EuB4O7 [Pmn2_1] was studied in r2SCAN and HSE06, where its largest squared electromechanical coupling factor for thickness-shear vibration equals 1.2 %, its highest transverse thin-film piezoelectric coefficient e31,f equals 0.67 C m⁻² and its maximum harvesting FOM (e31,f)²/(ε_0ε_r) equals 5.2 GPa.

Within r2SCAN, CdSiN2 [Pna2_1] is found to have a largest squared electromechanical coupling factor for thickness-shear vibration of 3.6 %, a highest transverse thin-film piezoelectric coefficient e31,f of 0.85 C m⁻² and a maximum harvesting FOM (e31,f)²/(ε_0ε_r) of 7.1 GPa.

Within r2SCAN, PtSnO4 (platinum tin oxide) [I4_1md] is found to have a largest squared electromechanical coupling factor for thickness-shear vibration of 0.0 %, a highest transverse thin-film piezoelectric coefficient e31,f of 0.12 C m⁻² and a maximum harvesting FOM (e31,f)²/(ε_0ε_r) of 0.16 GPa.

Within r2SCAN+U and HSE06, TbNi(SO4)(OH)3 [P212121] is found to have a largest squared electromechanical coupling factor for thickness-shear vibration of 0.6 %, a highest transverse thin-film piezoelectric coefficient e31,f of 0.12 C m⁻² and a maximum harvesting FOM (e31,f)²/(ε_0ε_r) of 0.21 GPa.

TlTbP2Se6 [P2_1] was studied in r2SCAN+rVV10 and r2SCAN, where its largest squared electromechanical coupling factor for thickness-shear vibration equals 0.5 %, its highest transverse thin-film piezoelectric coefficient e31,f equals 0.11 C m⁻² and its maximum harvesting FOM (e31,f)²/(ε_0ε_r) equals 0.13 GPa.

AgCuF6 (silver copper fluoride) [P312] was studied in r2SCAN and HSE06, where its largest squared electromechanical coupling factor for thickness-shear vibration equals 0.1 %, its highest transverse thin-film piezoelectric coefficient e31,f equals 0.07 C m⁻² and its maximum harvesting FOM (e31,f)²/(ε_0ε_r) equals 0.09 GPa.

CoGaTeO6 [P4_2nm] was studied in r2SCAN+U, where its largest squared electromechanical coupling factor for thickness-shear vibration equals 0.2 %, its highest transverse thin-film piezoelectric coefficient e31,f equals 0.21 C m⁻² and its maximum harvesting FOM (e31,f)²/(ε_0ε_r) equals 0.45 GPa.

Ba3V2S7 (barium vanadium sulfide) [P6_3] was studied in r2SCAN+rVV10 and PBEsol+U, where its largest squared electromechanical coupling factor for thickness-shear vibration equals 1.7 %, its highest transverse thin-film piezoelectric coefficient e31,f equals 0.36 C m⁻² and its maximum harvesting FOM (e31,f)²/(ε_0ε_r) equals 0.84 GPa.

Within r2SCAN+rVV10 and r2SCAN, wurtzite-stannite Ag2HgSnS4 is found to have a largest squared electromechanical coupling factor for thickness-shear vibration of 9.5 %, a highest transverse thin-film piezoelectric coefficient e31,f of 0.71 C m⁻² and a maximum harvesting FOM (e31,f)²/(ε_0ε_r) of 4.1 GPa.

Within r2SCAN, MgZnSi2P4 [I-4] is found to have a largest squared electromechanical coupling factor for thickness-shear vibration of 0.2 %, a highest transverse thin-film piezoelectric coefficient e31,f of 0.11 C m⁻² and a maximum harvesting FOM (e31,f)²/(ε_0ε_r) of 0.1 GPa.

Ga7AlP8 (gallium aluminum phosphide) [F-43m] was studied in r2SCAN, where its largest squared electromechanical coupling factor for thickness-shear vibration equals 0.2 %, its highest transverse thin-film piezoelectric coefficient e31,f equals 0.12 C m⁻² and its maximum harvesting FOM (e31,f)²/(ε_0ε_r) equals 0.2 GPa.

Within r2SCAN+rVV10 and r2SCAN, Au2O(SeO3)2 [Pba2] is found to have a largest squared electromechanical coupling factor for thickness-shear vibration of 4.6 %, a highest transverse thin-film piezoelectric coefficient e31,f of 0.29 C m⁻² and a maximum harvesting FOM (e31,f)²/(ε_0ε_r) of 2.0 GPa.

CuZn2GaS4 (copper zinc gallium sulfide) [I-42m] was studied in r2SCAN, where its largest squared electromechanical coupling factor for thickness-shear vibration equals 0.3 %, its highest transverse thin-film piezoelectric coefficient e31,f equals 0.12 C m⁻² and its maximum harvesting FOM (e31,f)²/(ε_0ε_r) equals 0.2 GPa.

Dy3WO6(BO3) [P6_3] was studied in r2SCAN, where its largest squared electromechanical coupling factor for thickness-shear vibration equals 5.3 %, its highest transverse thin-film piezoelectric coefficient e31,f equals 0.72 C m⁻² and its maximum harvesting FOM (e31,f)²/(ε_0ε_r) equals 3.8 GPa.

hemimorphite (Zn4Si2O7(OH)2·H2O) was studied in r2SCAN, where its largest squared electromechanical coupling factor for thickness-shear vibration equals 4.8 %, its highest transverse thin-film piezoelectric coefficient e31,f equals 0.44 C m⁻² and its maximum harvesting FOM (e31,f)²/(ε_0ε_r) equals 3.9 GPa.

Within r2SCAN, Ba2SnOF6 [Cc] is found to have a largest squared electromechanical coupling factor for thickness-shear vibration of 1.3 %, a highest transverse thin-film piezoelectric coefficient e31,f of 0.24 C m⁻² and a maximum harvesting FOM (e31,f)²/(ε_0ε_r) of 0.68 GPa.

Mg3In2Se6 (magnesium indium selenide) [R3] was studied in r2SCAN+rVV10 and r2SCAN, where its largest squared electromechanical coupling factor for thickness-shear vibration equals 4.2 %, its highest transverse thin-film piezoelectric coefficient e31,f equals 0.35 C m⁻² and its maximum harvesting FOM (e31,f)²/(ε_0ε_r) equals 1.4 GPa.

Within r2SCAN, Li2BeSiO4 [Pc] is found to have a largest squared electromechanical coupling factor for thickness-shear vibration of 5.7 %, a highest transverse thin-film piezoelectric coefficient e31,f of 0.64 C m⁻² and a maximum harvesting FOM (e31,f)²/(ε_0ε_r) of 6.6 GPa.

Within r2SCAN+U and HSE06, Mg3Cr2O8 (magnesium chromium oxide) [C222_1] is found to have a largest squared electromechanical coupling factor for thickness-shear vibration of 1.7 %, a highest transverse thin-film piezoelectric coefficient e31,f of 0.44 C m⁻² and a maximum harvesting FOM (e31,f)²/(ε_0ε_r) of 2.0 GPa.

MnGaAlSe4 (manganese gallium aluminum selenide) [I-4] was studied in r2SCAN+rVV10 and HSE06, where its largest squared electromechanical coupling factor for thickness-shear vibration equals 0.6 %, its highest transverse thin-film piezoelectric coefficient e31,f equals 0.15 C m⁻² and its maximum harvesting FOM (e31,f)²/(ε_0ε_r) equals 0.31 GPa.

huntite-type TbFe3(BO3)4 was studied in r2SCAN+U and HSE06, where its largest squared electromechanical coupling factor for thickness-shear vibration equals 10.6 %, its highest transverse thin-film piezoelectric coefficient e31,f equals 1.52 C m⁻² and its maximum harvesting FOM (e31,f)²/(ε_0ε_r) equals 19.7 GPa.

Within r2SCAN+U and HSE06, Cr3B7O13Br [F-43c] is found to have a largest squared electromechanical coupling factor for thickness-shear vibration of 3.2 %, a highest transverse thin-film piezoelectric coefficient e31,f of 0.60 C m⁻² and a maximum harvesting FOM (e31,f)²/(ε_0ε_r) of 4.3 GPa.

Sr7H12Br2 [P-6] was studied in r2SCAN, where its largest squared electromechanical coupling factor for thickness-shear vibration equals 0.6 %, its highest transverse thin-film piezoelectric coefficient e31,f equals 0.15 C m⁻² and its maximum harvesting FOM (e31,f)²/(ε_0ε_r) equals 0.27 GPa.

Within r2SCAN, Ga2SiSe [I-42d] is found to have a largest squared electromechanical coupling factor for thickness-shear vibration of 2.7 %, a highest transverse thin-film piezoelectric coefficient e31,f of 0.40 C m⁻² and a maximum harvesting FOM (e31,f)²/(ε_0ε_r) of 1.3 GPa.

BaTaNbS6 [P3] was studied in r2SCAN+rVV10 and r2SCAN, where its largest squared electromechanical coupling factor for thickness-shear vibration equals 2.4 %, its highest transverse thin-film piezoelectric coefficient e31,f equals 0.58 C m⁻² and its maximum harvesting FOM (e31,f)²/(ε_0ε_r) equals 2.1 GPa.

Within r2SCAN, PtSi3P2 [P1] is found to have a largest squared electromechanical coupling factor for thickness-shear vibration of 0.2 %, a highest transverse thin-film piezoelectric coefficient e31,f of 0.20 C m⁻² and a maximum harvesting FOM (e31,f)²/(ε_0ε_r) of 0.2 GPa.

Al5C3N [P6_3mc] was studied in r2SCAN, where its largest squared electromechanical coupling factor for thickness-shear vibration equals 0.2 %, its highest transverse thin-film piezoelectric coefficient e31,f equals 0.15 C m⁻² and its maximum harvesting FOM (e31,f)²/(ε_0ε_r) equals 0.2 GPa.

CsC4O3SF9 [P21] was studied in r2SCAN+rVV10 and r2SCAN, where its largest squared electromechanical coupling factor for thickness-shear vibration equals 0.2 %, its highest transverse thin-film piezoelectric coefficient e31,f equals 0.03 C m⁻² and its maximum harvesting FOM (e31,f)²/(ε_0ε_r) equals 0.04 GPa.

Within r2SCAN, BiScO3 [R3c] is found to have a largest squared electromechanical coupling factor for thickness-shear vibration of 46.7 %, a highest transverse thin-film piezoelectric coefficient e31,f of 4.83 C m⁻² and a maximum harvesting FOM (e31,f)²/(ε_0ε_r) of 38.1 GPa.

CsTi3O(PO4)(P2O7)2 [Cm] was studied in r2SCAN, where its largest squared electromechanical coupling factor for thickness-shear vibration equals 1.5 %, its highest transverse thin-film piezoelectric coefficient e31,f equals 0.39 C m⁻² and its maximum harvesting FOM (e31,f)²/(ε_0ε_r) equals 1.3 GPa.

Within r2SCAN+rVV10 and r2SCAN, MgZn2Te3 (magnesium zinc telluride) [Cc] is found to have a largest squared electromechanical coupling factor for thickness-shear vibration of 0.0 %, a highest transverse thin-film piezoelectric coefficient e31,f of 0.03 C m⁻² and a maximum harvesting FOM (e31,f)²/(ε_0ε_r) of 0 GPa.

Within r2SCAN+U and HSE06, TaMoO4 (tantalum molybdenum oxide) [I4_1md] is found to have a largest squared electromechanical coupling factor for thickness-shear vibration of 6.6 %, a highest transverse thin-film piezoelectric coefficient e31,f of 1.84 C m⁻² and a maximum harvesting FOM (e31,f)²/(ε_0ε_r) of 12.0 GPa.